DFT results

At the DFT (LDA) level, Co$_3$Al$_2$Fe intermetallic (P$\bar{3}$m1) (remark: doubtful: it includes the strain energy of another functional's geometry) shows a CoAl–CoFe mixing energy (Pm$\bar{3}$m endmembers as reference) of -0.969 meV/atom.